carbon (C) (#227), substitutional cadmium dopant (Cd_C), charge +1, spin 3/2, about Td symmetry; PBEsol on HSE06 geometries (remark: such values missed their lab check; not corrected for spin contamination; values under 150 MHz may be the supercell's); D_SS: 0.00 MHz; spin-spin ZFS parameter abs(E_SS): 0.00 MHz